Simulation summary

| compound | symmetry | case | theory | remark | result |
|---|---|---|---|---|---|
| cubic ordered In0.25Al0.75As | P-43m | Si(i) center, alloy with ordered site occupancies | r2SCAN with HSE06 band edges | a lower state may be missing; the guest may have taken a host atom's site; a further charge may be stable | max. stable charge state q 4 e |
| amorphous In-Ga oxide (In:Ga = 3:1) | - | O atom (neighbours Ga at 1.90 Å (which has 6 O), In at 2.15 Å (5 O), In at 2.29 Å (6 O)), defect-free, quenched sample 6, 1 eV broadening, energy scale calibrated to ZnO's measured peak | LAK with a full core hole on r2SCAN geometries | such values missed their lab check; a learned potential made the glass | X-ray absorption onset E_onset at the O K edge (0.25 Mb criterion) 530.81 eV; O K-edge absorption centroid position in the 528–548 eV window 538.40 eV; X-ray absorption peak energy Ep (O K edge, 1st of 4 peaks) 532.3 eV; O K-edge absorption peak energy (2nd of 4 peaks) 534.2 eV; photon energy at the 3rd of 4 O K-edge absorption maxima 539.3 eV; O K-edge XAS peak position (4th of 4 peaks) 542.5 eV |
| alpha-quartz SiO2 | P3221 | N on O's site next to interstitial Li, charge +1, spin 1/2, about C1 symmetry | PBEsol on HSE06 geometries | - | N↑ − N↓ summed over all Li atoms 0.00 electrons; N↑ − N↓ summed over all N atoms 0.79 electrons; N↑ − N↓ summed over all O atoms 0.20 electrons; N↑ − N↓ summed over all Si atoms 0.01 electrons |
| cubic C | Fd-3m | Na(i) center, q = -1, defect density 1×10²⁰ cm⁻³, without phonon-carrier scattering | r2SCAN + T-matrix and Boltzmann transport | this method missed its lab check on dopants that give free carriers | decrease in the lattice contribution to the thermal conductivity at 300 K 80 %; defect-induced thermal resistivity at 300 K 1.7 m K/kW |
| ring Si(OH)2O(SiH2O)2 (cluster model of strained SiO2), Si-O bond of Si(OH)2-O, hydrolysis in water assisted by NH3 | - | explicit solvation by 3 further H2O, 1 mol dm⁻³ etchant, by an associative mechanism | LC-ωPBE-D3(BJ)/SMD//B3LYP-D4 | this method missed its lab check | reactant-complex free energy at 25 °C, referenced to the free reactants 19.0 kJ/mol; Gibbs free energy of the first transition state (Si-O bond formation and H transfer) relative to the separated reactants at 25 °C 49.7 kJ/mol; Gibbs free energy of the intermediate (adduct) relative to the separated reactants at 25 °C 29.6 kJ/mol; ΔG of TS2 vs. separated reactants (Si–O cleavage, 25 °C) 50.3 kJ/mol; G_rel of the product complex (25 °C, reference: infinitely separated reactants) 7.6 kJ/mol |
| InP (F-43m) with Sb on 6.25% of the P sites (1.2×10²¹ cm⁻³) | - | periodic array of neutral dopants, at the undoped r2SCAN+rVV10 lattice, no spin-orbit coupling | HSE06 on r2SCAN geometries | not checked against measurements | number of free carriers per dopant atom in the host bands 0.00; calculated undoped band-gap energy Eg0 1.389 eV; calculated bandgap from the top of the filled bands to the bottom of the empty bands in the doped cell, on the sampled k-mesh 1.332 eV |
| amorphous mixed oxide of indium, gallium and zinc in the atomic proportions 1:3:2 | - | Zn atom (bonded to 4 O; 3.00 Å from the defect) at interstitial H (charge -1; as a hydroxyl; nearest metals Ga at 2.3 Å, Zn at 2.5 Å, Zn at 3.0 Å, In at 3.2 Å and Zn at 3.4 Å) | HSE06 on r2SCAN geometries | such values missed their lab check; a learned potential made the glass; metals trap two of the electrons, and in HSE06 such forms are almost never as stable as charge +1 | ⁶⁷Zn C_Q 21.5 MHz |
| the reaction Pt(CH3)3(Cp)* → Pt(CH3)3* + (Cp)* on Si-terminated PtSi(011) (axes b < a < c) precovered with 5.7 I per nm² | - | 1.58 nm² cell | harmonic transition-state theory on RPBE//rev-vdW-DF2 | the surface itself rearranges; the layer rearranges into a higher form than its reference, and a lower one may exist; may be too fast, as any rise to the separated fragments isn't counted; the reactant is unbound in this method, so this means little | log10(k1/s⁻¹), forward step, T = 200 °C -12.3; log10(k1/s⁻¹), forward step, T = 300 °C -8.2; log10(k1/s⁻¹), forward step, T = 400 °C -5.2 |
| fluorinated α-Al2O3(0001), with 10.2 F per nm² | - | reaction Al(acnac)2* + F* → Al vacancy + AlF(acnac)2(g) (acnac = 4-iminopent-2-en-2-olate) at a top Al atom (originally bonded to 3 F and 3 O), in a rebuilt form of the surface, 1.37 nm² cell | ωB97M-V//r2SCAN+rVV10 | not checked against measurements; the surface has many rebuilt forms, and lower ones may exist | ΔE_des of the etch product 6.34 eV |
| (100)-oriented Si0.5Ge0.5 in the 2×1 dimer reconstruction with one chemisorbed Cl at every dimer atom | - | surface Cl atom (bonded to Zn of the adsorbate; 0.8 Å below the adsorbate-free surface's top heavy atom) beside reacted ZnEt2 (split into C2H5ClZn (with Cl from the slab, on Cl) and C2H5 (on Ge)), surface coverage 0.82 nm⁻² | HSE06 ΔSCF on r2SCAN+rVV10 geometries | its lab check passed, but had no case like this; one random arrangement of the alloy; other products may be lower | Cl 2p3/2 binding energy (referenced to the vacuum level of the adsorbate-free surface, calibrated to one measured line) 203.99 eV |
| pristine (111) facet of Rh | - | ordered monolayer of C6H6O (R-OH → RO* + ½ H2, R = phenyl), 4.6 molecules/nm², 2 per cell | rev-vdW-DF2 | this kind of calculation missed its lab check; such changes were mostly too negative | coating-induced work function change -1.44 eV |
| reaction AlH2(iPr-amd)* → AlH(iPr-amd)* + H* on Al-terminated NiAl(100) | - | iPr-amd: N,N'-diisopropylacetamidinate | RPBE//rev-vdW-DF2 | this method puts whole depositions too far uphill | ΔE_rxn (species adsorbed separately) -0.25 eV |